Calculated properties

We ran r2SCAN+rVV10 shifted to the HSE06 gap on CuAsSe₂ in Pnma and found that its refractive index na at 589 nm is 4.23, its refractive index nb at 589 nm is 4.08 and its refractive index along the c axis at 589 nm is 4.79.
When ZnTiAs2O6 in Cm is calculated with r2SCAN shifted to the HSE06 gap, the n (λ = 589 nm, E nearly ⊥ ab) is 1.97, the principal refractive index at 589 nm (9° from a) is 2.10 and the refractive index nb at 589 nm is 2.15.
We ran r2SCAN+rVV10 shifted to the HSE06 gap on CdGe5Br12 in C2/m and found that its n(589 nm, E ⊥ ab) is 2.44, its refractive index nb at 589 nm is 2.55 and its refractive index na at 589 nm is 2.55.
We ran r2SCAN+rVV10 shifted to the HSE06 gap on C₁₄H₁₂FNO₂ in Pc and found that its refractive index nb at 589 nm is 1.59, its n (λ = 589 nm, E nearly ⊥ ab) is 1.84 and its principal refractive index at 589 nm (9° from a) is 2.35.
When NaCrVCl₆ in P3̄1c is calculated with r2SCAN+U shifted to the HSE06 gap, the ordinary-ray index of refraction at a wavelength of 589 nm is 2.91 and the refractive index along the c axis at 589 nm is 1.75.
We ran r2SCAN shifted to the HSE06 gap+SOC on AcTc₂O₈I in P3̄m1 and found that its ordinary-ray index of refraction at a wavelength of 589 nm is 2.34 and its refractive index along the c axis at 589 nm is 2.30.
We ran r2SCAN+U shifted to the HSE06 gap on nickel pyrovanadate in P2₁/c and found that its principal refractive index at 589 nm (39° from a) is 2.23, its n at 589 nm along the indicatrix axis 49° from the crystallographic c axis is 2.31 and its refractive index nb at 589 nm is 2.34.
When Sr₂BiPtO₆ in C2/m is calculated with r2SCAN shifted to the HSE06 gap, the principal refractive index at 589 nm (8° from a) is 2.19, the n (λ = 589 nm, E nearly ⊥ ab) is 2.60 and the refractive index nb at 589 nm is 5.32.
When Na₃Er₂SbTe₆ in C2/m is calculated with r2SCAN+rVV10 shifted to the HSE06 gap, the n(589 nm, E ⊥ ab) is 3.17, the refractive index nb at 589 nm is 3.71 and the refractive index na at 589 nm is 3.74.
When Mn2TeO6 in P42/mnm is calculated with r2SCAN+U shifted to the HSE06 gap, the ordinary-ray index of refraction at a wavelength of 589 nm is 2.72 and the refractive index along the c axis at 589 nm is 2.75.
When AgAuAl₂Te₄ in I4̄ is calculated with r2SCAN+rVV10 shifted to the HSE06 gap, the ordinary-ray index of refraction at a wavelength of 589 nm is 3.40 and the refractive index along the c axis at 589 nm is 3.32.
We ran r2SCAN shifted to the HSE06 gap on CaPbCu2F8 in I-4 and found that its ordinary-ray index of refraction at a wavelength of 589 nm is 1.63 and its refractive index along the c axis at 589 nm is 1.57.